Simulation summary

HSE06 ΔSCF run on pseudomorphic Al0.25Ga0.75N/GaN(0001), N atom (bonded to 4 Ga at 1.93 to 1.97 Å; 3.2 Å from the defect's centre; 3.6 Å into the GaN from the interface at the N face (000-1) of GaN) at an N vacancy (charge +1; 3.6 Å into the GaN from the interface at the N face (000-1) of GaN) in a stack (remark: atoms' shifts narrowly missed their lab check; one small model of the interface; the alloy is an ordered stand-in) finished: shift in the nitrogen 1s core-electron binding energy from its mean inside the pristine GaN = 0.39 eV
optB86b-vdW on r²SCAN geometries run on ScAl (Pm-3m), Co migration by the vacancy mechanism, on Sc's site, paired with a vacancy of Sc finished: magnetic moment of the cobalt atom in the minimum-energy configuration = 0 μ_B
RPBE//rev-vdW-DF2 run on elementary step *MoF6 + *Si(CH3)3 → *MoF5 + *SiF(CH3)3 on the Mo(110) surface (remark: this method puts whole depositions too far uphill; an adsorbed state has a lower form, perhaps behind a barrier) finished: energy of reaction with all species adsorbed separately = -1.68 eV
HSE06 hybrid DFT run on monoclinic HfO2 (P21/c), Os on Hf's site, charge +1, spin 3/2, about C1 symmetry, nucleus: O with 3 Hf at 2.06 to 2.13 Å, 2.77 Å from the atom with the most spin finished: p-orbital spin population in the atom's PAW sphere = 0.024 electrons
r2SCAN meta-GGA run on YAG (YAG), interstitial gold atom finished: Bader charge of the Au atom in charge state +5 = 1.62 e, Bader charge of the Au atom in charge state +3 = 1.11 e, Bader charge of the Au atom in charge state +1 = 0.21 e, Bader charge of the Au atom in charge state -1 = -0.83 e
r²SCAN molecular dynamics run on initially bare α-Al2O3(0001), then modified (O replaced by 2 F: 7.3 per nm²), recoil ejection of AlF from the surface, kick along the outward normal to the group AlF as a whole, which has 1 Al-O and 2 Al-F bonds to the surface and whose Al lies 0.88 Å below the highest atom, 1.37 nm² cell at 0 K (remark: not checked against measurements) finished: est. post-escape outward K.E. of AlF3 (recoil energy 8.51 eV) = 0.09 eV, est. post-escape outward K.E. of AlF3 (recoil energy 9.009 eV) = 0.65 eV, est. post-escape outward K.E. of AlF3 (recoil energy 11.63 eV) = 2.74 eV, est. post-escape outward K.E. of AlF3 (recoil energy 17.1 eV) = 5.79 eV
r²SCAN on r²SCAN+rVV10 geometries run on monoclinic ZrO2(-111) hydroxylated to 4.5 bridged OH groups/nm², C atom (bonded to 3 H and N; the lower in binding energy of 2 such) of intact adsorbed 1,3-dimethylimidazol-2-ylidene, adsorption density 0.75 nm⁻² (remark: a bond of the surface opens) finished: Bader charge on C in the ground state = 0.32 e, Bader charge on core-ionised C, counting the hole's positive charge = -0.76 e, Bader electrons gained by the adsorbate upon core-hole creation (overestimates the charge transfer) = 0.11
r²SCAN-D4//ωB97X-D3(BJ) run on gas-phase dissociative electron attachment e⁻ + SeMePh → SeMe⁻ + Ph (remark: not checked against measurements) finished: Eth (thermochemical, 0 K) = 1.32 eV
TASK run on interstitial silicon near the interface of SiO2 on Si3N4, 2.4 Å into the amorphous Si3N4 layer from interface #1, charge-+2 geometry bonded to 2 N + 1 O + 1 Si, charge--2 geometry bonded to 2 N + 1 Si (remark: one site in one model; a metastable level in HSE06; includes a wider rearrangement of the stack; the defect moves or rebonds away from this site; its depth differs with its charge; the same calculation in HSE06 missed its lab check) finished: Fermi level above the amorphous Si3N4 VBM at which charge states 0 and -1 have equal formation energy = 3.01 eV, Fermi level above the amorphous Si3N4 VBM at which charge states -1 and -2 have equal formation energy = 3.12 eV
r2SCAN meta-GGA run on NbC (niobium carbide) (Fm-3m, No. 225), osmium on the niobium site finished: Bader charge on Os = 0.78 e, Os magnetic moment = 0 μ_B, defect relaxation volume = -2.3 Å^3, nearest Os–C separation = 2.15 Å
DD-PBE0 on HSE06 geometries run on 4H-silicon carbide, silicon vacancy adjacent to sulfur on the carbon site, 4H polytype, charge 0, spin 1, on the hexagonal site of C and the hexagonal site of Si, about Cs symmetry, nucleus: Si with 4 C at 1.83 to 1.90 Å, 1.83 Å from the atom with the most spin, mean of 2 alike (remark: the isotropic part lacks core polarization) finished: ²⁹Si isotropic hf coupling (Axx + Ayy + Azz)/3 = 12.0 MHz, silicon-29 dipolar hyperfine coupling constant (A∥ − A_iso)/2 = -0.09 MHz
DFT (PBEsol) run on α-cristobalite SiO2(101) with 4.9 single silanols per nm², band of the umbrella of CH3 bonded to Ga (2 modes per cell) at the reacting site after the step O-SiMe3* + GaMe3 → O-GaMe2* + SiMe4 (earlier: SiMe3(NMe2) binds at O-H and loses NMe2 as HNMe2), 1.6 nm² cell (remark: not checked against measurements; the product may have lower forms; rough, from few k-points) finished: IR intensity per cell summed over both in-plane directions = 14 km/mol
r²SCAN ΔSCF on r²SCAN+rVV10 geometries run on clean CoSi2(111) surface with Si–Co–Si trilayer termination, N atom (bonded to N and C, and to Si of the surface) of intact adsorbed benzotriazole, adsorption density 0.91 nm⁻² (remark: not checked against measurements) finished: core-level N 1s binding-energy shift (relative to N bonded to N and C in gaseous benzotriazole, after adding the adsorbate-free surface's work function) = 0.12 eV, initial-state part of the N 1s shift (relative to N bonded to N and C in gaseous benzotriazole, after adding the adsorbate-free surface's work function) = 3.37 eV, final-state (screening) part of the N 1s shift (relative to N bonded to N and C in gaseous benzotriazole, after adding the adsorbate-free surface's work function) = -3.25 eV
r2SCAN meta-GGA run on non-crystalline In-Zn oxide of metal composition In:Zn = 5:1, O atom (bonded to 3 In; 3.27 Å from the defect) at an O vacancy (charge +2; the missing O was bonded to 3 In; nearest metals In at 2.3 Å, In at 2.4 Å, In at 2.4 Å, In at 3.2 Å and In at 3.5 Å) (remark: not checked against measurements; a learned potential made the glass; without the cell's charged background, about 0.2 eV higher per unit of positive charge; with the core hole its sign may differ) finished: initial-state oxygen 1s core-electron binding energy minus its mean value in the film without defects = -0.04 eV, initial-state O 1s core-level binding energy shift relative to the same atom in the defect-free structure = 0.19 eV
PBE0-D3(BJ)//ωB97X-D3(BJ) run on the reactant complex of the gas-phase protolysis B(CH3)3 + N2H4 → B(CH3)2(NHNH2) + CH4, singlet (remark: not checked against measurements) finished: enthalpy relative to the separated reactants at 298 K = -78.1 kJ/mol
r²SCAN ΔSCF run on HfZrO4 (HZO) (Pc, No. 7), tungsten on the hafnium site adjacent to silicon on the hafnium site, polar orthorhombic phase, Hf and Zr in alternate (001) planes, charge +2, atom: O with 1 W at 1.85 Å, 2 Zr at 2.10 to 2.20 Å and 1 O at 2.39 Å, 1.9 Å from the defect (remark: such values missed their lab check) finished: O 1s XPS chemical shift vs. the equivalent site in the defect-free crystal = 0.57 eV, O 1s BE shift referenced to the mean over O sites in the pristine host = 0.80 eV, initial-state contribution to the O 1s core-level shift relative to the same site in the perfect crystal = 0.82 eV, final-state relaxation contribution to the O 1s BE shift from the perfect-lattice value at the same site = -0.25 eV
DFT-LDA run on polar orthorhombic (Pca21) ZrO2 with La on 3.12% of the cation sites, Sc on 3.12% of the cation sites and compensating vacancies on 1.56% of the O sites, stress-free, one quasi-random Zr30LaScO63 cell, uniform polarization reversal through the tetragonal structure (remark: not checked against measurements) finished: energy barrier to polarisation reversal, ΔEb = 31.5 meV per formula unit, end-point energy difference of the switching path (final minus initial) at fixed dopant arrangement = 21.4 meV per formula unit, half of the polarisation reversal 2P_s along the c-axis = 50.3 μC/cm2
r2SCAN meta-GGA run on W (tungsten) (Pm-3n, No. 223), vacancy-mediated vanadium diffusion, substitutional on the W site, paired with V_W (remark: not checked against measurements) finished: diffusion barrier along [100] = 2.86 eV, upper-bound activation energy for migration in three dimensions = 3.00 eV, highest transition-state energy among the impurity hops, referenced to the ground-state impurity–vacancy complex = 2.49 eV, Eb(solute–vacancy), with Eb > 0 for attraction = -0.05 eV
rev-vdW-DF2//r²SCAN+rVV10 run on bulk crystalline CoF2 (P42/mnm), etch reaction CoF2(s) + CH4(g) → CoF(CH3)(g) + HF(g) (remark: only r2SCAN+rVV10 has a lab check's verdict) finished: energy of the overall reaction per atom removed = 3.79 eV
optB88-vdW//rev-vdW-DF2 run on reaction Rh(EtCp)(CO)2* + H* → Rh(CO)2* + EtCpH* on Rh(111) precovered with 10.2 H per nm², 1.57 nm² cell, EtCpH: 1-ethylcyclopentadiene (remark: the same calculation in rev-vdW-DF2 missed its lab check on clean surfaces' barriers; the barrier may be too high, as the path starts above the reactants' lowest state; the clean surface's value is doubtful; the clean surface's cell may differ in width) finished: TS energy shift, covered minus clean surface, gas-referenced = 1.08 eV
HSE06 on r²SCAN+rVV10 geometries run on vacancy-compensated La-doped Pca2₁ ZrO2, La on 12.5% of cation sites and vacancies on 3.12% of O sites, on a (001) polar-phase template at 0% epitaxial strain, in its own energetically favored orientation, one Zr28La4O62 quasirandom configuration (remark: not checked against measurements; the polar phase is strongly distorted; the best-oriented polar phase is strongly distorted) finished: highest occupied level relative to that of the polar Pca2_1 film, aligned at the anions = 0.00 eV, CBM position referenced to the CBM of the polar Pca21 film, using anion alignment = 0.00 eV
transition-state theory on RPBE with r²SCAN+rVV10's prefactor run on one adsorbed Zn atom on an Au(111) substrate (remark: the same calculation in r2SCAN+rVV10 missed its lab check on barriers; the prefactor is assumed, and may be tenfold off) finished: exchange frequency per pathway with a surface atom at 25 °C = 1e+07 s⁻¹, exchange frequency per pathway with a surface atom at 100 °C = 1.2e+08 s⁻¹, exchange frequency per pathway with a surface atom at 250 °C = 2e+09 s⁻¹, exchange frequency per pathway with a surface atom at 400 °C = 9.3e+09 s⁻¹
RPBE run on diffusion of the interstitial F along the coincidence interface of Al3Sc(111) with O-terminated α-quartz SiO2(0001), coincidence-site match of 3:4 surface cells, θ = 30°, SiO2 strain 1.7%, 1.7% (remark: the same calculation in r2SCAN missed its lab check; an idealized interface; a lower structure may exist) finished: energy of the defect at the boundary minus that of the same defect in bulk Al3Sc = -3.31 eV
r²SCAN-D4/SMD//B3LYP-D4 run on the aqueous cleavage of the Al-Sb bond of AlCl2(H2O)-SbH2 (a cluster model of AlSb) by acid hydrolysis with H3O⁺, 3 further explicit waters, etchant at 1 mol/L, hydrolysis (remark: this method missed its lab check; the change with temperature is unreliable; the metal has fewer neighbors than in many solids, so may react far more easily than its film; the metal may hold too few waters; ωB97M-V's barriers on metals are below measured ones) finished: decadic logarithm of the Eyring–Polanyi rate per bond in s⁻¹ at 80 °C with etchant at 1 mol dm⁻³ = 6.0, decadic logarithm of the Eyring–Polanyi rate per bond in s⁻¹ at 160 °C with etchant at 1 mol dm⁻³ = 5.5
RPBE on r²SCAN geometries run on Zn substituting for Ti in amorphous Ti35Al15N50, sample mean, one value per site (remark: not checked against measurements; a learned potential made the glass) finished: E_sub (vs. bulk Zn and bulk Ti) = 2.54 eV
r²SCAN+rVV10 run on N-covered InP(110) at a coverage of 4.1 N atoms/nm², starting from the clean surface, A = 1.47 nm² per surface cell (remark: a rebuilt layer, which a real surface needn't reach) finished: mean Bader charge before the modification, lifted surface P bonded to 4 N of the added atoms = -0.96 e, mean Bader charge on the modified surface, lifted P bonded to 4 added N = 3.55 e
DFT (PBEsol) run on one adsorbed Cl atom on an Ir(100) substrate (remark: the same calculation in r2SCAN+rVV10 missed its lab check on barriers) finished: activation energy for adatom hopping along the easiest direction = 0.157 eV
DFT (PBEsol) run on vacancy-compensated Mg-doped Pca2₁ Hf0.75Zr0.25O2, Mg on 6.25% of cation sites and vacancies on 3.12% of O sites, fully relaxed, single Hf23Zr7Mg2O62 SQS (remark: not checked against measurements) finished: cell parameter a = 5.209 Å, lattice parameter b = 5.030 Å, lattice parameter c = 5.064 Å
r2SCAN meta-GGA run on CoSi (cobalt monosilicide) (P213, No. 198), suspended (100)-oriented film, 0.66 nm in thickness,, 12 atomic layers, Co/Si termination on both surfaces, each cut 0.87 Å above the next Co/Si layer, ordered Cl adlayer on the top surface at 5.2 atoms/nm², T = 300 K, transport along the lower-conductance in-plane <100> direction (remark: not checked against measurements; a lower magnetic state may have been missed; magnetic here, unlike the bulk, perhaps spuriously; functionals differ widely on its moments; very sensitive to the Fermi level) finished: G_ball/W (ΔEF = -0.2 eV) = 1.53 G₀/nm, G_ball/W (ΔEF = -0.1 eV) = 1.17 G₀/nm, G_ball/W (ΔEF = +0.1 eV) = 2.00 G₀/nm, G_ball/W (ΔEF = +0.2 eV) = 2.38 G₀/nm
r²SCAN on PBEsol geometries run on Al3Sc (Pm-3m), randomly placed In atoms on Al sites, 25.0 per 100 lattice sites, or 33% of the Al sites finished: density of states at the Fermi level = 0.33 states/(eV atom)
ωB97M-V/C-PCM//B3LYP-D4 run on the aqueous oxidation of the Al-As bond of Al(OH)2(H2O)-AsH2 (a cluster model of AlAs) by Br2, 3 further explicit waters, etchant at 1 mol/L, multistep oxidation (remark: this method missed its lab check; no saddle was found, so a constrained structure stands in for it; in ωB97M-V/SMD it lies below a neighboring minimum, so is no barrier from that side; includes the metal's uptake of water; the metal may hold too few waters) finished: Gibbs free energy of the 1st TS referenced to reactants at infinite separation, As–Br forming and Br–Br cleaving, T = 25 °C = -3.8 kJ/mol, ΔG(separated reactants → transition state 2) for forming the As–O bond at 25 °C = -192.9 kJ/mol
r²SCAN on HSE06 geometries run on anatase titanium dioxide, nitrogen on the oxygen site adjacent to magnesium on the titanium site, charge 0, spin 1/2, about Cs symmetry, nucleus: Ti with 5 O at 1.77 to 2.06 Å and 1 N at 2.02 Å, 2.02 Å from the atom with the most spin finished: net spin within the atom's Voronoi cell = 0.002 electrons